{"compound": "out-diffusion of N toward the ferromagnetic Co(0001) surface", "system": "10.5 N/nm² adlayer (5 per cell), initial state: weakest-bound atom at its most stable site up to 2.15 Å deep, final state: at its most stable surface site, others adsorbed throughout", "method": "BEEF-vdW + harmonic transition-state theory on rescaled rev-vdW-DF2 geometries and vibrations", "remark": "not checked against measurements; metastable, as a structure with another adatom moved lies lower; a lower route may have been missed", "log₁₀ k (T = 200 °C, k in s⁻¹)": 2.7, "log₁₀ k (T = 300 °C, k in s⁻¹)": 4.5, "log₁₀ k (T = 400 °C, k in s⁻¹)": 5.7}
{"compound": "migration of the H atom deeper into W at its (100) surface", "system": "H coverage 1.2 atoms/nm², from the most stable surface site to the most stable subsurface site up to 2.15 Å deep, tunneling neglected", "method": "BEEF-vdW + harmonic transition-state theory on rescaled rev-vdW-DF2 geometries and vibrations", "remark": "the same calculation in rev-vdW-DF2 missed its lab check", "log₁₀ k (T = 200 °C, k in s⁻¹)": -6.1, "log₁₀ k (T = 300 °C, k in s⁻¹)": -2.7, "log₁₀ k (T = 400 °C, k in s⁻¹)": -0.3}
{"compound": "H diffusion into the stepped Rh(211) surface", "system": "weakest-bound H adatom, 15.5/nm² coverage (11 per cell), rest still adsorbed on the surface, transfer from the most stable surface site to the most stable site at most 2.15 Å deep, no tunneling correction", "method": "rev-vdW-DF2 + harmonic transition-state theory", "remark": "not checked against measurements", "log₁₀ k (T = 200 °C, k in s⁻¹)": 4.8, "log₁₀ k (T = 300 °C, k in s⁻¹)": 6.3, "log₁₀ k (T = 400 °C, k in s⁻¹)": 7.3}
{"compound": "inward diffusion of H at the Si-terminated Mo3Si(110) surface", "system": "the most weakly bound atom of an adsorbed layer of 10.3 H atoms/nm² (7 per cell), with the others left on the surface, from its most stable site on the surface to that up to 2.15 Å deep, no tunneling", "method": "r2SCAN+rVV10 + harmonic transition-state theory on rescaled rev-vdW-DF2 geometries and vibrations", "remark": "not checked against measurements; a lower route may have been missed", "log₁₀ k (T = 200 °C, k in s⁻¹)": 1.2, "log₁₀ k (T = 300 °C, k in s⁻¹)": 3.2, "log₁₀ k (T = 400 °C, k in s⁻¹)": 4.7}
{"compound": "outward hopping of atomic O at the Ru(0001) facet", "system": "15.7 O/nm² adlayer (9 per cell), initial state: weakest-bound atom at its most stable site up to 2.15 Å deep, final state: at its most stable surface site, others adsorbed throughout", "method": "rev-vdW-DF2 + harmonic transition-state theory", "remark": "not checked against measurements", "log₁₀ k (T = 200 °C, k in s⁻¹)": -13.3, "log₁₀ k (T = 300 °C, k in s⁻¹)": -8.7, "log₁₀ k (T = 400 °C, k in s⁻¹)": -5.5}
{"compound": "near-surface N diffusion into the Si-terminated NbSi2(10-12) slab", "system": "most weakly bound atom of a 9.8 atoms/nm² N adlayer (10 per cell), the rest remaining adsorbed, from its most stable subsurface site within 2.15 Å of the surface to its most stable site at a depth of 2.15–4.3 Å", "method": "rev-vdW-DF2 + harmonic transition-state theory", "remark": "not checked against measurements; the layer reconstructs the surface, and other reconstructions may be lower", "log₁₀ k (T = 200 °C, k in s⁻¹)": -7.1, "log₁₀ k (T = 300 °C, k in s⁻¹)": -3.5, "log₁₀ k (T = 400 °C, k in s⁻¹)": -1.0}
{"compound": "near-surface P diffusion into the Si-terminated C54-TiSi2(111) slab", "system": "lattice constants a < b < c, 1.5 P per nm², inward diffusion, most stable site on the surface to most stable site up to 2.15 Å deep", "method": "RPBE + harmonic transition-state theory on rescaled rev-vdW-DF2 geometries and vibrations", "remark": "not checked against measurements; the clean surface is partly reconstructed; the saddle leads to a state with a displaced host atom", "log₁₀ k (T = 200 °C, k in s⁻¹)": -17.9, "log₁₀ k (T = 300 °C, k in s⁻¹)": -12.6, "log₁₀ k (T = 400 °C, k in s⁻¹)": -8.9}
{"compound": "hydrogenated amorphous SiCN with 21 atomic percent hydrogen (simulated as Si46N32C26H28)", "system": "reaction Si-H + HBr → Si-Br + H2 of one molecule with one Si-H bond, scission of one typical 1.49 Å bond, first shell of attacked Si: 1 H + 1 N + 2 C, of departing H: 1 Si", "method": "transition-state theory on r2SCAN+rVV10", "remark": "not checked against measurements; the glass is a bond-switching model; this glass's gap and easiest reactions may be those of defects; may be several orders of magnitude too high; no tunnelling or back reaction", "lg k at 25 °C (rate constant k in s⁻¹, reactant molecule already beside the bond)": 7.6, "base-10 logarithm of the per-bond reaction rate in s⁻¹ under equilibrium with the gas phase (p = 1 bar, T = 25 °C)": -24.0}
{"compound": "a-Hf2Si2O5N2", "system": "reaction Hf-O + HCl → Hf-Cl + H-O of one molecule with one Hf-O bond, at one 2.02 Å bond picked for a low transition state, with the attacked Hf bonded to 3 O and 2 N, and the leaving O to 1 Si and 1 Hf at an angle of 104° to the bond", "method": "transition-state theory on r2SCAN+rVV10", "remark": "not checked against measurements; a learned potential made the glass; may be several orders of magnitude too high; the search is unsure in glasses with a metal; the attacked bond doesn't fully break; no tunnelling or back reaction", "lg k at 25 °C (rate constant k in s⁻¹, reactant molecule already beside the bond)": 12.1, "base-10 logarithm of the per-bond reaction rate in s⁻¹ under equilibrium with the gas phase (p = 1 bar, T = 25 °C)": 1.5}
{"compound": "inward B transport at the spin-polarized, ferromagnetic Ni(111) surface", "system": "B areal density 2.1 nm⁻², from the energetically preferred site in the top 2.15 Å to that 2.15–4.3 Å below the surface", "method": "BEEF-vdW + harmonic transition-state theory on rescaled rev-vdW-DF2 geometries and vibrations", "remark": "not checked against measurements", "log₁₀ k (T = 200 °C, k in s⁻¹)": -4.3, "log₁₀ k (T = 300 °C, k in s⁻¹)": -1.2, "log₁₀ k (T = 400 °C, k in s⁻¹)": 0.9}
{"compound": "in-diffusion of F at Ni-terminated δ-Ni2Si(100)", "system": "axes b < a < c, 1.9 F atoms/nm², from its most stable site on the surface to that up to 2.15 Å deep", "method": "BEEF-vdW + harmonic transition-state theory on rescaled rev-vdW-DF2 geometries and vibrations", "remark": "not checked against measurements; rough, as the saddle is mainly a motion of other atoms; the saddle leads to a state with a displaced host atom", "log₁₀ k (T = 200 °C, k in s⁻¹)": -27.4, "log₁₀ k (T = 300 °C, k in s⁻¹)": -20.5, "log₁₀ k (T = 400 °C, k in s⁻¹)": -15.6}